{"formula": "bixbyite In2O3", "sg": "Ia-3", "case": "Al on In's site next to Mo on In's site, in its lowest form at each charge", "xc": "hybrid DFT (HSE06)", "remark": "the supercell may bias an open shell's anisotropy; a charge isn't stable at this strain; not checked against measurements", "change in formation energy at +2% biaxial strain in the (001) plane in the most favourable orientation (charge +1, Fermi level at the valence band top) [meV]": 341}